Computed values

formula & symmetry & method & result \\
\hline
Sb$_2$AsP & Pm, #6 & hybrid DFT (HSE06) & calculated E$_g$ 0.00 eV \\
Li$_5$Fe$_5$Si$_7$O$_{24}$ & P1, #1 & r2SCAN+U & effective DOS N$_v$ (T = 300 K) 2.3e+20 cm⁻³; separation of the two highest valence bands in the VBM spin channel 0.16 eV; depth of the opposite-spin valence-band top below the VBM 0.18 eV \\
K$_2$Mo$_2$O$_5$(SeO$_3$)$_2$ & Pnma, #62 & r2SCAN + SOC & spin splitting ΔE$_{VB}$ 0.00 meV; valence-band spin-splitting constant 0.00 eV Å; conduction band spin-splitting energy 0.00 meV; CB spin-splitting coefficient α 0.00 eV Å \\
Pd3In7 & Im-3m & DFT (r2SCAN) & incompressibility 86 GPa \\
LaYRh$_4$Sn$_2$ & P$\bar{6}$m2, #187 & DFT (r2SCAN) & product of resistivity and electron mean free path along the least favourable axis 24.9 ×10⁻¹⁶ Ω m² \\
Fr$_2$SiS$_4$ & C2/m, #12 & r2SCAN+rVV10 & heat of formation -1.14 eV atom⁻¹ \\
Y$_4$Rh$_2$CuGa & P4/mmm, #123 & DFT (r2SCAN) & imaginary part of the interband dielectric function at 3 eV 9.2; imaginary part of the interband dielectric function at 5 eV 11 \\
CoNi$_3$Ge$_4$ & Pm, #6 & DFT (r2SCAN) & electric field gradient (EFG) V$_{zz}$ at cobalt nuclei -1.02 ×10²¹ V/m²; EFG asymmetry parameter η at the Co site 0.73; Co quadrupolar coupling constant C$_Q$ (absolute value) 10.4 MHz; highest Co NQR frequency 2.09 MHz \\